Simulation summary

At the DFT-r2SCAN level, an O atom (bonded to 2 In, 1 Ga and 1 Zn; 3.52 Å from the defect) at an O vacancy holding two H (charge +2; as one H on metal and a hydroxyl; the missing O was bonded to 2 Ga and 1 Zn; nearest metals Ga at 2.0 Å, Zn at 2.1 Å, Ga at 2.5 Å, Ga at 3.1 Å and In at 3.4 Å) in a-InGaZnO4 (remark: not checked against measurements; a learned potential made the glass; without the cell's charged background, about 0.2 eV higher per unit of positive charge; with the core hole its sign may differ) shows a ΔE_B(O 1s, initial state) with respect to the pristine-film O average of -0.16 eV and an initial-state contribution to the O 1s binding energy shift, referenced to the same atom with no defect present of 0.17 eV.